Calculated properties

a free-standing (011) film of 4 cation layers cut from polar orthorhombic (Pca21) ZrO2, polar axis c, with 1 × (OH⁻ added on the positive face and H⁺ added on the negative face) per 38 Å² cell
functional: r²SCAN+rVV10
remark: not checked against measurements
eff. coordination no., cation layer 1 from the positive-polarization side: 5.6
eff. coordination no., cation layer 2 from the positive-polarization side: 6.4
eff. coordination no., cation layer 3 from the positive-polarization side: 6.6
eff. coordination no., cation layer 4 from the positive-polarization side: 5.2

freestanding (010)-oriented HfO2 thin film 6 cation layers thick, cut from the ferroelectric orthorhombic Pca2_1 phase, P ∥ c, 1 NH3(ads) per face, 26 Å² cell
functional: r²SCAN+rVV10
remark: not checked against measurements
ECoN in cation layer 1 from the surface (mean of both sides): 6.0
ECoN in cation layer 2 from the surface (mean of both sides): 6.8
ECoN in cation layer 3 from the surface (mean of both sides): 6.9

unsupported (112) nanosheet comprising 8 cationic layers of t-Hf0.5Zr0.5O2 (P42/nmc), indices based on a 3.6 × 3.6 × 5.2 Å unit cell, alternating Hf/Zr layers, 1 substitution(s) of 2 F for one O per 37 Å² on each side
functional: r²SCAN+rVV10
remark: not checked against measurements; the film left that phase as it relaxed, and what it became depends on the search
ECoN in cation layer 1 from the surface (mean of both sides): 5.8
ECoN in cation layer 2 from the surface (mean of both sides): 6.5
ECoN in cation layer 3 from the surface (mean of both sides): 6.8
ECoN in cation layer 4 from the surface (mean of both sides): 6.7

free-standing β-Ga2O3 (010) slab (C2/m phase) with 10 cation layers, ε_∥ = -2% (biaxial), both faces clean, (hkl) in the 12.2 × 3.0 × 5.8 Å setting
functional: r²SCAN+rVV10
remark: not checked against measurements
ECoN in cation layer 1 from the surface (mean of both sides): 3.6
ECoN in cation layer 2 from the surface (mean of both sides): 4.3
ECoN in cation layer 3 from the surface (mean of both sides): 4.8
ECoN in cation layer 4 from the surface (mean of both sides): 4.9
ECoN in cation layer 5 from the surface (mean of both sides): 4.9

a free-standing (101) film of 4 cation layers cut from anatase (I41/amd) TiO2, at +2% biaxial strain, bare
functional: r²SCAN+rVV10
remark: not checked against measurements
ECoN in cation layer 1 from the surface (mean of both sides): 5.0
ECoN in cation layer 2 from the surface (mean of both sides): 5.9

freestanding (001)-oriented film of θ-phase Al2O3 (C2/m, 6 cation layers thick), 2×1 slab supercell, top and bottom each binding 3 H2O per 34 Å² cell, (hkl) in the 11.8 × 2.9 × 5.6 Å setting
functional: r²SCAN+rVV10
remark: not checked against measurements; some molecules are loosely bound and turn easily; sensitive to the arrangement of H
eff. coordination no., cation layer 1 from the higher-vacuum-level side: 4.9
eff. coordination no., cation layer 2 from the higher-vacuum-level side: 4.9
eff. coordination no., cation layer 3 from the higher-vacuum-level side: 4.9
eff. coordination no., cation layer 4 from the higher-vacuum-level side: 4.9
eff. coordination no., cation layer 5 from the higher-vacuum-level side: 4.9
eff. coordination no., cation layer 6 from the higher-vacuum-level side: 4.9